Simulation summary

Within DFT (r2SCAN), tetragonal HfTa5Nb4 (space group P4/mmm, #123) is found to have a nearest-neighbour Ta–Nb distance of 2.81 Å and a nearest-neighbour Hf–Ta distance of 3.01 Å. Within r2SCAN+rVV10, monoclinic C12H14I2N2 (space group P21/c, #14) is found to have a nearest-neighbour C–H distance of 1.08 Å, a nearest-neighbour C–N distance of 1.35 Å, a smallest carbon–carbon separation d_min of 1.37 Å and a nearest-neighbour H–I distance of 2.84 Å.